DFT results

At the CHGNet 0.3.0 (machine-learned potential) level, Ba₂NBr (space group R-3m, #166) shows an atomic volume of 30.3 Å³/atom.

At the PBEsol0 level, HgTiO₂Cl₂ (space group Pmm2, #25) shows a theoretical direct gap E_g,dir of 3.815 eV.